{"formula": "MnFePt2Ni4", "sg": "Pmm2", "case": "+0.8% biaxial strain in the (001) plane", "xc": "BEEF-vdW", "magnetic moment per atom [μB per atom]": 1.2}